Simulation summary

LDA run on trigonal Ru-Ir-Co compound RuIrCo in P3m1, no. 156, (11-20) face, d_slab = 6.6 Å finished: density of states within about 0.2 eV of the Fermi level = 1.383 states/eV per atom, spin polarisation near the Fermi level = -10.49 %, largest spin moment on one atom = 1.484 μB
PBEsol run on triclinic platinous iodide in P-1, no. 2 finished: lattice constant a = 6.730 Å, lattice constant b = 6.886 Å, lattice constant c = 8.615 Å
PET-MAD-S 1.6 (machine-learned potential) run on monoclinic copper selenide Cu3Se2 in Cm, no. 8, In at the Cu position (7-fold site), 1 of 18 replaced finished: substitution energy = -0.25 eV
PBE run on tetragonal SnSiO4 in I-4, no. 82 finished: volume = 18.5 Å³ per atom
PBEsol run on tetragonal sodium copper selenide NaCuSe in P4/nmm, no. 129, Pb at the Cu position, 1 of 8 replaced finished: mean distance from the doped site to its 4 nearest neighbours = 2.850 Å, change in volume per atom = 11.23 %
PBEsol run on cadmium(II) selenide, (10-10)-oriented film, with a thickness of about 15 Å finished: ionization potential = 5.69 eV
PBE run on orthorhombic Au-In compound AuIn4 in Ccce, no. 68 finished: volume = 25.9 Å³ per atom
PBE run on rhombohedral ZrSeTe in R3m, no. 160, 2D sheet, 1 ML (remark: doubtful: it includes the strain energy of another functional's geometry) finished: formation energy = -1.01 eV per atom
PBEsol run on In3GaN4 in Cm, (010) surface, 3.4 Å film finished: surface energy = 1.19 J/m²
PBEsol run on Mg3H2Cl4, (100)-oriented film, thickness ≈ 7 Å, indices referred to the ordered cell finished: ionization potential = 7.36 eV
PBE run on MgSnCTe in R3m, (11-20) surface, 3.9 Å film finished: theoretical smallest direct gap = 1.305 eV
PBE+SOC run on NbTaS2Se2, 2D sheet (remark: doubtful) finished: density of states within about 0.4 eV of the Fermi level = 0.638 states/eV per atom
LDA run on CdCl2-type CdBr2 in R-3m finished: highest zone-centre vibration of the computed cell = 177.8 cm⁻¹
r²SCAN run on monoclinic palladium nickel iridium silicide Pd2Ni3Ir3Si8 in Cm, no. 8 finished: theoretical band gap = 0.00 eV
PBE run on rhombohedral scandium aluminum oxide ScAl3O6 in R3, no. 146 finished: mean electron effective mass = 2.56 electron masses
WC run on Sb2Se2Te, neutral Sb vacancy (next to 6 Se) in a sheet, biaxial strain ε∥ = -1.5%, cell size 35 atoms (remark: doubtful) finished: work function = 5.61 eV